First-principles data

4H-SiC, Hf substituting for C (Hf$_\text{C}$), 4H, 1×10²⁰ cm⁻³ of neutral Hf_C(h), relaxed off-center, Hf_i–V_C-like; r2SCAN + T-matrix and Boltzmann transport (remark: this method missed its lab check); lattice thermal conductivity perpendicular to the c axis at 300 K 100 W/mK; lattice thermal conductivity along the c axis at 300 K 95.1 W/mK
amorphous InGaZnO$_{4}$, In atom (neighbours O at 2.05, 2.06, 2.16 and 2.25 Å; nearest metal In at 3.15 Å; 2.19 Å from the defect) at an O vacancy (charge +1; the missing O was bonded to 2 In and 1 Zn; nearest metals In at 1.9 Å, In at 2.2 Å, Zn at 2.5 Å, Ga at 3.4 Å and Ga at 3.6 Å); r²SCAN (remark: a learned potential made the glass; this form is never the stable one in HSE06); s contribution to the local spin moment in the PAW sphere 0.033 electrons; n$_{p}$↑ − n$_{p}$↓ within the atomic PAW sphere 0.035 electrons; d spin density integrated over the atom's PAW sphere 0.006 electrons